DFT results

formula & case & method & remark & result \\
\hline
non-crystalline In-Ga oxide of metal composition In:Ga = 1:5 & H on metal at interstitial H (charge -1) & LAK on r2SCAN geometries & such values missed their lab check, which had only other elements; a learned potential made the glass; some sites include a lasting rearrangement of the glass; most sites probably have a lower form & site-averaged ²H NMR quadrupolar coupling magnitude C_Q (32 sites) 0.073 MHz; unsigned quadrupolar coupling C_Q of the ²H nucleus, lowest value among 32 sites 0.039 MHz; magnitude of the ²H NQCC C_Q, highest of 32 sites 0.097 MHz; spread (1 s.d.) in the absolute value of the nuclear quadrupole coupling constant C_Q of ²H among 32 sites 0.016 MHz; average of abs(C_Q) for hydrogen-2 over the 14 sites where it is bound to 1 Ga 0.081 MHz; average of abs(C_Q) for hydrogen-2 over the 6 sites where it is bound to 2 Ga 0.064 MHz \\
amorphous In-Ga-Zn oxide (In:Ga:Zn = 3:1:2) & H on metal at interstitial H (charge -1) & LAK on r2SCAN geometries & such values missed their lab check, which had only other elements; a learned potential made the glass; some sites aren't minima in HSE06; some sites include a lasting rearrangement of the glass; most sites probably have a lower form & site-averaged ²H NMR quadrupolar coupling magnitude C_Q (28 sites) 0.059 MHz; unsigned quadrupolar coupling C_Q of the ²H nucleus, lowest value among 28 sites 0.027 MHz; magnitude of the ²H NQCC C_Q, highest of 28 sites 0.082 MHz; spread (1 s.d.) in the absolute value of the nuclear quadrupole coupling constant C_Q of ²H among 28 sites 0.014 MHz; average of abs(C_Q) for hydrogen-2 over the 3 sites where it is bound to 2 In 0.056 MHz \\
non-crystalline In-Zn oxide of metal composition In:Zn = 1:1 & H on metal at an O vacancy holding one H (charge -1; with two electrons trapped on metals) & LAK on r2SCAN geometries & such values missed their lab check, which had only other elements; a learned potential made the glass; most sites may ionize in a larger cell; some sites aren't minima in HSE06; most sites are probably less stable than at charge +1 & site-averaged ²H NMR quadrupolar coupling magnitude C_Q (18 sites) 0.058 MHz; unsigned quadrupolar coupling C_Q of the ²H nucleus, lowest value among 18 sites 0.034 MHz; magnitude of the ²H NQCC C_Q, highest of 18 sites 0.076 MHz; spread (1 s.d.) in the absolute value of the nuclear quadrupole coupling constant C_Q of ²H among 18 sites 0.014 MHz; average of abs(C_Q) for hydrogen-2 over the 3 sites where it is bound to 2 In 0.067 MHz; ²H NQCC magnitude abs(C_Q), averaged over the 4 sites where it is bonded to 1 In and 1 Zn 0.060 MHz \\
non-crystalline In-Zn oxide of metal composition In:Zn = 1:3 & H on metal at an O vacancy holding one H (charge +1) & r²SCAN & such values missed their lab check, which had only other elements; a learned potential made the glass; some sites aren't minima in HSE06; some sites include a lasting rearrangement of the glass & site-averaged ²H NMR quadrupolar coupling magnitude C_Q (21 sites) 0.049 MHz; unsigned quadrupolar coupling C_Q of the ²H nucleus, lowest value among 21 sites 0.028 MHz; magnitude of the ²H NQCC C_Q, highest of 21 sites 0.090 MHz; spread (1 s.d.) in the absolute value of the nuclear quadrupole coupling constant C_Q of ²H among 21 sites 0.015 MHz; ²H NQCC magnitude abs(C_Q), averaged over the 7 sites where it is bonded to 1 In and 1 Zn 0.058 MHz; ²H NQCC magnitude abs(C_Q), averaged over the 3 sites where it is bonded to 1 In and 2 Zn 0.043 MHz \\